{"formula": "InAlCu4S6", "sg": "No. 8", "xc": "BEEF-vdW", "remark": "doubtful: it includes the strain energy of another functional's geometry", "formation energy referenced to the Imm2 phases of Cu2AlS3 and Cu2InS3 [meV atom⁻¹]": 4.719}